First-principles data

Crystal	Space group	System	Functional	Remark	Energy of substitution [eV]
Y8Ge3TeSe4	R-3m	S substituting for Se (site 1 of 2), 1 in 8	PET-MAD-S 1.6 (machine-learned potential)	-	-0.45
AlB₃As₄	R3m, no. 160	substitutional Te impurity at the As site (site 4 of 4), 1 in every 16 substituted	r²SCAN	-	2.08
indium disilicate	C2/m, no. 12	substitutional Sb impurity at the In site, 1 in every 10 substituted	HSE	-	1.98
LaNiAl	P2₁/c, no. 14	substitutional Si impurity at the Al site, 1 in every 8 substituted	r2SCAN+SOC	doubtful: it includes the strain energy of another functional's geometry	-0.66
Sn₂BiTaO₆	R3, no. 146	substitutional Ga impurity at the Sn site (site 2 of 2), 1 in every 8 substituted	r²SCAN	doubtful: it includes the strain energy of another functional's geometry	0.64
PdAu₃Ag₅Sn₃	P3m1, no. 156	substitutional In impurity at the Pd site, 1 in every 4 substituted	HSE	doubtful	0.46
LaZnGa3	I4mm	Li substituting for Ga (5-fold site), 1 in 15	HSE	doubtful: it includes the strain energy of another functional's geometry	0.41
MgNi2Cu3	C2/m	Zn substituting for Cu, 1 in 18	r²SCAN	doubtful: it includes the strain energy of another functional's geometry	-0.22
Sc₅SiS₅	C2/m, no. 12	substitutional Lu impurity at the Sc site (site 1 of 3), 1 in every 20 substituted	r2SCAN+SOC	doubtful: it includes the strain energy of another functional's geometry	-0.08
fluorite-type PtAl2	Fm-3m	Ti substituting for Pt, 1 in 8	TM	-	4.46
RuPd₇	Fm3̄m, no. 225	substitutional Ni impurity at the Ru site, 1 in every 4 substituted	GGA-PBEsol	doubtful	-0.63
CdZn7Te8	Cm	In substituting for Zn (site 6 of 7), 1 in 21	optPBE-vdW	doubtful: it includes the strain energy of another functional's geometry	1.02
Zr₂TiS₆	P3̄m1, no. 164	substitutional P impurity at the S site (site 2 of 3), 1 in every 24 substituted	r2SCAN+D3(BJ)	doubtful	2.91
TiMoC	I4₁md, no. 109	substitutional vanadium impurity at the Mo site, 1 in every 10 substituted	r2SCAN+D3(BJ)-ATM	-	-0.50
CsLiHgSe2	I-4m2	Zn substituting for Li, 1 in 5	LDA	doubtful: it includes the strain energy of another functional's geometry	2.20
tungsten diarsenide	C2/m, no. 12	substitutional Te impurity at the W site, 1 in every 12 substituted	rev-vdW-DF2	doubtful: it includes the strain energy of another functional's geometry	2.85
tritin tetroxide	P2₁/c, no. 14	substitutional Si impurity at the Sn site (3-fold site), 1 in every 12 substituted	PET-OMat-S (machine-learned potential)	doubtful: it includes the strain energy of another functional's geometry	-0.61
NbTi2Si3C6	P3m1	In substituting for Ti (site 1 of 2), 1 in 6	PET-OMat-S (machine-learned potential)	-	2.26
La3SnO2	I4/mmm	P substituting for O, 1 in 10	HSE	-	4.34
La₂RuPt₃P₄	P4̄m2, no. 115	substitutional Sc impurity at the La site, 1 in every 8 substituted	rMS-RPBEl	doubtful: it includes the strain energy of another functional's geometry	1.33
PtPdTe₃S	-	substitutional Ni impurity at the Pt site in a sheet, 1 in every 4 substituted	HSE	doubtful: it includes the strain energy of another functional's geometry	0.67
Sc₁₂TiAl₃	P4/mmm, no. 123	substitutional Ta impurity at the Sc site (site 1 of 5), 1 in every 24 substituted	PET-OMAD-S (machine-learned potential)	-	0.16
Mn5Si3-type pentaniobium trisilicide	-	substitutional Bi impurity at the Si site, 1 in every 12 substituted	HSE	doubtful: it includes the strain energy of another functional's geometry	2.79
CsKPdH4	I-4m2	Sr substituting for Cs, 1 in 4	rVV10	-	-0.86